According to HSE06@PBE, monoclinic MoW2S6 (space group No. 8) has a computed minimum vertical band gap of 1.536 eV.
According to HSE06+D3(BJ), a nanosheet of rhombohedral tungsten disulfide (N = 2 layers) has a computed minimum vertical band gap of 2.270 eV. Measurements on bulk WS2 (3R, R3m) find a smallest direct gap of 2.06 eV (77 K, A exciton transition energy, exciton binding not added).